Calculated properties

aqueous cleavage of the Si-N bond of Si(OH)2-NH in the ring Si(OH)2NH(SiH2NH)2 (a cluster model of silicon nitride) by water, +3 explicit H2O, pure H2O, direct, no adduct by ωB97M-V/SMD//B3LYP-D4 (remark: this method missed its lab check; ωB97M-V's Si-N barriers are far below those from measured etch rates) => gas-phase electronic part of the Gibbs energy barrier at 25 °C 67.4 kJ/mol, continuum solvation part of the Gibbs energy barrier at 25 °C -25.4 kJ/mol, zero-point part of the Gibbs energy barrier at 25 °C 6.2 kJ/mol, thermal enthalpy part of the Gibbs energy barrier at 25 °C -1.2 kJ/mol, entropic (-TΔS) part of the Gibbs energy barrier at 25 °C 46.5 kJ/mol
aqueous HO2⁻ etch step that breaks the Ti-O bond of the TiO2 model cluster Ti(OH)3-OTi(OH)3 but not the etchant's O-O bond, 3 additional explicit water molecules, 1 M etchant, pathway in which the metal first binds the incoming group by ωB97M-V/SMD//B3LYP-D4 (remark: this method missed its lab check; the metal has fewer neighbors than in many solids, so may react far more easily than its film; the metal may hold too few waters; ωB97M-V's barriers on metals are below measured ones; forms with a further bridge, which can be much lower, were left out) => gas-phase electronic part of the Gibbs energy barrier at 25 °C 48.8 kJ/mol, continuum solvation part of the Gibbs energy barrier at 25 °C -1.9 kJ/mol, zero-point part of the Gibbs energy barrier at 25 °C -2.2 kJ/mol, thermal enthalpy part of the Gibbs energy barrier at 25 °C -1.0 kJ/mol, entropic (-TΔS) part of the Gibbs energy barrier at 25 °C 2.5 kJ/mol
the aqueous oxidation of the Si-Si bond of SiH(SiH3)2-SiH3 (a cluster model of silicon) by H2O2 with F⁻, 3 further explicit waters, etchant at 1 mol/L, its parts already together, multistep oxidation by ωB97M-V/SMD//B3LYP-D4 (remark: this method missed its lab check) => gas-phase electronic part of the Gibbs energy barrier at 25 °C -15.4 kJ/mol, continuum solvation part of the Gibbs energy barrier at 25 °C 73.1 kJ/mol, zero-point part of the Gibbs energy barrier at 25 °C -2.2 kJ/mol, thermal enthalpy part of the Gibbs energy barrier at 25 °C 0.9 kJ/mol, entropic (-TΔS) part of the Gibbs energy barrier at 25 °C 50.9 kJ/mol
Ta–O bond cleavage in TaO(OH)2-OTaO(OH)2 (a cluster model of Ta2O5) by Cl⁻ in aqueous solution, 3 additional explicit water molecules, 1 M etchant, pathway in which the metal first binds the incoming group by ωB97M-V/SMD//B3LYP-D4 (remark: this method missed its lab check; the metal has fewer neighbors than in many solids, so may react far more easily than its film; the metal may hold too few waters; ωB97M-V's barriers on metals are below measured ones; forms with a further bridge, which can be much lower, were left out) => gas-phase electronic part of the Gibbs energy barrier at 25 °C 45.8 kJ/mol, continuum solvation part of the Gibbs energy barrier at 25 °C 15.4 kJ/mol, zero-point part of the Gibbs energy barrier at 25 °C 1.9 kJ/mol, thermal enthalpy part of the Gibbs energy barrier at 25 °C -2.7 kJ/mol, entropic (-TΔS) part of the Gibbs energy barrier at 25 °C 3.3 kJ/mol